First-principles data

r²SCAN run on a-InZnO (In:Zn = 1:3), In atom (bonded to 5 O; 3.32 Å from the defect) at interstitial H (charge -1; as a hydroxyl; nearest metals Zn at 2.2 Å, Zn at 2.3 Å, Zn at 2.4 Å, Zn at 2.6 Å and In at 2.8 Å) (remark: not checked against measurements; a learned potential made the glass; it may ionize in a larger cell; metals trap two of the electrons, and in HSE06 such forms are almost never as stable as charge +1; without the cell's charged background, about 0.2 eV higher per unit of positive charge; with the core hole its sign may differ) finished: ΔEB(In 1s, initial state) with respect to the pristine-film In average = -0.09 eV, In 1s binding energy shift without final-state effects, relative to the same atom in the absence of the defect = 0.04 eV
r²SCAN run on amorphous InGaZnO4 generated with a cooling rate of 270 K/ps, In atom (with a share of the trapped electrons; neighbours O at 2.19, 2.21, 2.22, 2.34 and 2.52 Å; nearest metal In at 2.66 Å; 4.64 Å from the defect) at an O vacancy holding one H (charge -1; as H on metal; the missing O was bonded to 1 In, 1 Ga and 1 Zn; nearest metals Zn at 1.5 Å, Ga at 2.0 Å, In at 2.8 Å, In at 3.2 Å and Ga at 3.3 Å) (remark: not checked against measurements; a learned potential made the glass; it may ionize in a larger cell; metals trap two of the electrons, and in HSE06 such forms are almost never as stable as charge +1; without the cell's charged background, about 0.2 eV higher per unit of positive charge; with the core hole its sign may differ) finished: ΔEB(In 1s, initial state) with respect to the pristine-film In average = 0.03 eV, In 1s binding energy shift without final-state effects, relative to the same atom in the absence of the defect = -0.14 eV
r²SCAN run on amorphous 2:1:1 indium-gallium-zinc oxide, In atom (bonded to 5 O; to 6 O without the defect; 2.55 Å from the defect) at an O vacancy (charge 0; the missing O was bonded to 3 In and 1 Zn; nearest metals Zn at 1.7 Å, In at 2.1 Å, In at 2.1 Å, In at 2.6 Å and In at 3.5 Å) (remark: not checked against measurements; a learned potential made the glass; with the core hole its sign may differ) finished: ΔEB(In 1s, initial state) with respect to the pristine-film In average = 0.05 eV, In 1s binding energy shift without final-state effects, relative to the same atom in the absence of the defect = 0.15 eV
r²SCAN run on amorphous form of In2O3, In atom (bonded to 6 O; 3.36 Å from the defect) at interstitial H (charge -1; as H on metal; nearest metals In at 1.8 Å, In at 2.0 Å, In at 2.2 Å, In at 3.0 Å and In at 3.4 Å) (remark: not checked against measurements; a learned potential made the glass; usually not the lowest form at this charge; includes a lasting rearrangement of the glass; without the cell's charged background, about 0.2 eV higher per unit of positive charge; with the core hole its sign may differ) finished: ΔEB(In 1s, initial state) with respect to the pristine-film In average = -0.14 eV, In 1s binding energy shift without final-state effects, relative to the same atom in the absence of the defect = 0.07 eV
r²SCAN run on amorphous In-Ga-Zn oxide (In:Ga:Zn = 10:1:1), In atom (bonded to 4 O; 3.94 Å from the defect) at an O vacancy (charge +2; the missing O was bonded to 3 In and 1 Zn; nearest metals Zn at 2.1 Å, In at 2.2 Å, In at 2.3 Å, In at 2.3 Å and Ga at 3.4 Å) (remark: not checked against measurements; a learned potential made the glass; without the cell's charged background, about 0.2 eV higher per unit of positive charge; with the core hole its sign may differ) finished: ΔEB(In 1s, initial state) with respect to the pristine-film In average = 0.39 eV, In 1s binding energy shift without final-state effects, relative to the same atom in the absence of the defect = 0.00 eV
r²SCAN run on a-InGaO (In:Ga = 3:1), In atom (bonded to 5 O and 1 H; to 6 O without the defect; 1.99 Å from the defect) at an O vacancy holding one H (charge +1; as H on metal; the missing O was bonded to 2 In and 2 Ga; nearest metals Ga at 2.0 Å, In at 2.1 Å, Ga at 2.3 Å, In at 2.7 Å and Ga at 3.3 Å) (remark: not checked against measurements; a learned potential made the glass; without the cell's charged background, about 0.2 eV higher per unit of positive charge; with the core hole its sign may differ) finished: ΔEB(In 1s, initial state) with respect to the pristine-film In average = 0.23 eV, In 1s binding energy shift without final-state effects, relative to the same atom in the absence of the defect = 0.38 eV
r²SCAN run on amorphous In-Ga-Zn oxide (In:Ga:Zn = 2:1:2), In atom (bonded to 5 O; 4.00 Å from the defect) at an O vacancy holding one H (charge -1; as H on metal; the missing O was bonded to 3 In; nearest metals In at 2.1 Å, In at 2.1 Å, In at 2.2 Å, Ga at 3.3 Å and In at 3.3 Å) (remark: not checked against measurements; a learned potential made the glass; metals trap two of the electrons, and in HSE06 such forms are almost never as stable as charge +1; without the cell's charged background, about 0.2 eV higher per unit of positive charge; with the core hole its sign may differ) finished: ΔEB(In 1s, initial state) with respect to the pristine-film In average = 0.34 eV, In 1s binding energy shift without final-state effects, relative to the same atom in the absence of the defect = 0.05 eV
r²SCAN run on amorphous 3:1:1 indium-gallium-zinc oxide, In atom (bonded to 6 O; 2.78 Å from the defect) at interstitial H (charge -1; as a hydroxyl; nearest metals In at 2.5 Å, In at 2.6 Å, In at 2.7 Å, Zn at 2.8 Å and In at 2.8 Å) (remark: not checked against measurements; a learned potential made the glass; metals trap two of the electrons, and in HSE06 such forms are almost never as stable as charge +1; includes a lasting rearrangement of the glass; without the cell's charged background, about 0.2 eV higher per unit of positive charge; with the core hole its sign may differ) finished: ΔEB(In 1s, initial state) with respect to the pristine-film In average = -0.12 eV, In 1s binding energy shift without final-state effects, relative to the same atom in the absence of the defect = -0.07 eV
r²SCAN run on amorphous 3:1:2 indium-gallium-zinc oxide, In atom (bonded to 6 O; to 5 O without the defect; 2.58 Å from the defect) at interstitial H (charge +1; as a hydroxyl; nearest metals Zn at 2.5 Å, Ga at 2.5 Å, In at 2.6 Å, In at 2.8 Å and In at 2.9 Å) (remark: not checked against measurements; a learned potential made the glass; without the cell's charged background, about 0.2 eV higher per unit of positive charge; with the core hole its sign may differ) finished: ΔEB(In 1s, initial state) with respect to the pristine-film In average = -0.02 eV, In 1s binding energy shift without final-state effects, relative to the same atom in the absence of the defect = 0.20 eV